DFT results

| Compound | System | Theory | Remark | Result |
|---|---|---|---|---|
| reaction Ru(chd)(CO)3* → Ru(cyclo[CH2CHCHCHCHCH])(CO)3* + H* on Ru(10-15) | chd: 1,3-cyclohexadiene | RPBE//rev-vdW-DF2 | this method puts whole depositions too far uphill | ΔrE for separately adsorbed species -0.76 eV |
| NH2/NH-terminated amorphous Si3N4 (4.3 NH2/nm², 4.3 NH/nm²) | reaction [C6H4N3]* + Ru(tmm)(CO)3 → [C6H4N3]Ru(tmm)(CO)2* + CO (Ru(tmm)(CO)3 = tricarbonyl(trimethylenemethane)ruthenium) at a full inhibitor layer of benzotriazole (bound by benzotriazole + NH2* → C6H4N3* + NH3; 3.4 per nm²), A = 1.16 nm², P = 10 Pa | transition-state theory on optB88-vdW//r2SCAN+rVV10 | not checked against measurements; from a constrained structure, not a true saddle; its edge-sharing tetrahedra may be unusually reactive; one patch of a glass that a learned potential made; the slab has a lower form; with estimated vibrations | log10 of the rate constant from the adsorbed state in s⁻¹ at 250 °C -24.2 |
| SiOCH model surface of methylated a-SiO2 (2.8 Si-CH3/nm², 1.4 OH/nm²) | reaction O-H* + Hf(MeCp)2Me(OMe) → O-Hf(MeCp)2Me* + MeOH (Hf(MeCp)2Me(OMe) = methoxo(methyl)bis(methylcyclopentadienyl)hafnium), A = 1.45 nm², P = 10 Pa | transition-state theory on r2SCAN+rVV10 | this method missed its lab check on sticking probabilities; one patch of a glass that a learned potential made; the slab may have a lower form | log10 of the site-normalised net rate (s⁻¹) at 150 °C, parallel reactions not considered 1.6; log10 of the site-normalised net rate (s⁻¹) at 250 °C, parallel reactions not considered 0.4; log10 of the site-normalised net rate (s⁻¹) at 350 °C, parallel reactions not considered -0.4; log10 of the site-normalised net rate (s⁻¹) at 450 °C, parallel reactions not considered -0.9 |
| F–Y pair (neutral atoms, isolated) | lowest-lying state found, rV(r)/(Z_1Z_2) in atomic units | scalar-relativistic r2SCAN | not checked against measurements | Coulomb screening function at an internuclear distance of 0.15 Å 0.342; Coulomb screening function at an internuclear distance of 0.2 Å 0.268; Coulomb screening function at an internuclear distance of 0.25 Å 0.212; Coulomb screening function at an internuclear distance of 0.3 Å 0.167; Coulomb screening function at an internuclear distance of 0.35 Å 0.132; Coulomb screening function at an internuclear distance of 0.4 Å 0.106 |
| gas-phase electron-impact dissociative ionization WO3 + e⁻ → O⁺ + WO2 + 2e⁻ | - | B2GP-PLYP-D3(BJ)//ωB97X-D3(BJ) | not checked against measurements | thermochemical threshold at 0 K 19.99 eV |
| electron-impact ion-pair formation from gas-phase TaOCl2 giving TaCl2⁺ and O⁻ | - | CCSD(T)//ωB97X-D3(BJ) | not checked against measurements | thermochemical threshold at 0 K 14.57 eV |
| OH-terminated amorphous HfO2 (6.7 OH nm⁻²) | C atom (bonded to H and 2 N; C-N 1.33 to 1.34 Å) of intact adsorbed 1,2,4-triazole, surface coverage 0.84 nm⁻² | HSE06 ΔSCF on r2SCAN+rVV10 geometries | not checked against measurements; one small patch, and a learned potential made the glass; less sure, as electrons probably drifted into a level that the hole pulls down | core-level C 1s binding-energy shift (relative to C bonded to H and 2 N in gaseous triazole, 1.32 and 1.34 Å from its heavy neighbours) -0.92 eV |
| amorphous InGaZnO_x (In/Ga/Zn molar ratio 4/2/3) | Ga atom (bonded to 4 O; 2.50 Å from the defect) at an O vacancy holding one H (charge -1; as H on metal; the missing O was bonded to 1 In, 1 Ga and 1 Zn; nearest metals Zn at 1.8 Å, In at 1.8 Å, In at 2.8 Å, In at 2.9 Å and Ga at 3.1 Å) | DFT (r2SCAN) | not checked against measurements; a learned potential made the glass; metals trap two of the electrons, and in HSE06 such forms are almost never as stable as charge +1; without the cell's charged background, about 0.2 eV higher per unit of positive charge; with the core hole its sign may differ | Ga 1s XPS binding energy shift (initial-state approximation) referenced to the mean of all Ga sites in the defect-free film -0.40 eV; initial-state Ga 1s core-level shift (CLS) from the same atom's binding energy in the pristine structure -0.06 eV |
| reaction MoH2Cp2(g) + 2 SiH3CH3(g) → MoSi2(s) + 6 C2H2(g) + 6 H2(g) | - | ωB97M(2) with measured sublimation enthalpies and rev-vdW-DF2's formation energy of the solid | the same calculation in ωB97M-V missed its lab check | ΔH_rxn(298 K) 11.52 eV |
| gaseous W(CO)(NH3) | name: ammine(carbonyl)tungsten | ωB97M-V//ωB97X-D3(BJ) | spin-contaminated | E(anion//anion) − E(anion//neutral) -0.12 eV |
| Si2H6 on Mo(111) | - | optB88-vdW//rev-vdW-DF2 | the same calculation in rev-vdW-DF2 missed its lab check; some starts fell apart, so it may be short-lived | adsorption energy (negative values indicate binding) -1.88 eV; formation energy referenced to gas-phase SiH4 and H2 -1.75 eV |
| an O vacancy near the interface of SiO2 on the polar faces of GaN | 3.6 Å into the amorphous SiO2 from interface 1, the Ga face, (0001), of GaN against SiO2, at a site bonded to 2 Si | DFT (r2SCAN) | one site in one model; a metastable level in HSE06; a nearby site is lower; a lower state of another sort isn't counted; not converged with the cell's size; the same calculation in HSE06 missed its lab check | +2/+1 CTL relative to the GaN VBM 1.92 eV |